Calculated properties

PBE run on FeSi2 (iron silicide) (space group Fm-3m, No. 225), (1 1 1) surface plane, film 6.2 angstroms in thickness (remark: doubtful) finished: net magnetic moment = 0.0 μB per atom
PBE run on ordered Si1.5Ge0.5C (space group I-4m2, No. 119) (remark: without LO-TO splitting) finished: highest zone-center phonon frequency = 717 cm⁻¹
PBEsol run on eta-AuSn4 (space group Ccce, No. 68), (1 1 0) surface plane, film 5.7 angstroms in thickness (remark: doubtful) finished: density of states within about 0.2 eV of the Fermi level = 0.454 states/eV per atom
optB86b-vdW run on SnPtS4 (tin platinum sulfide) (space group P2/m, No. 10), atomically thin sheet, 1L (remark: doubtful: it includes the strain energy of another functional's geometry) finished: formation energy = -0.5 eV per atom
PBE run on ordered Al1.75In0.25NP (space group Cm, No. 8) finished: energy of mixing from In2NP and Al2NP in the Pmc21 structure = 37.69 meV/atom
LDA run on CuPt-ordered In0.5Ga0.5P, (11-20) surface plane, film 4.0 angstroms in thickness finished: ionization potential = 5.7 eV
PBEsol run on CoNi2Al3 intermetallic (space group P2_1/m, No. 11) finished: formation energy = -0.7 eV per atom
PBEsol run on AgCuGa2Se4 (silver copper gallium selenide) (space group I-4, No. 82), neutral vacancy on the Cu sublattice, 32 atoms per supercell finished: mean outward shift of the defect site's first shell of neighbours = -0.123 Å, largest shift of a host atom = 0.148 Å
r2SCAN+rVV10 run on ordered Zn0.5Hg0.5Te (space group R3m, No. 160), (11-20) surface plane, film 11.3 angstroms in thickness finished: electron affinity = 4.2 eV
LDA+SOC run on Cu2As (copper arsenide) (space group P4/nmm, No. 129) finished: calculated band gap = 0.0 eV
AM05 run on Ga5Al2Sb7 (gallium aluminum antimonide) (space group Imm2, No. 44), neutral vacancy on the Ga sublattice (site 2 of 3), 28 atoms per supercell finished: calculated gap between filled and empty levels = 0.000 eV
rVV10+SOC run on InSbSeTe2 (space group R3m), sheet, 1 layer (remark: doubtful: it includes the strain energy of another functional's geometry) finished: formation energy = -0.1 eV per atom
PBEsol run on tetrataenite (NiFe), (1 0 1) surface plane, film 4.1 angstroms in thickness finished: work function = 4.7 eV
r²SCAN run on FeCoNi intermetallic (space group C2/m, No. 12), (1 0 0) surface plane, film 5.9 angstroms in thickness finished: net magnetic moment = 1.7 μB per atom
r²SCAN run on antifluorite Mg2Sn (space group Fm-3m, No. 225), (1 1 1) surface plane, film 7.9 angstroms in thickness finished: electron affinity = 2.8 eV
PBE+D3(BJ) run on 2H-PbI2 finished: mean electron effective mass = 0.32 electron masses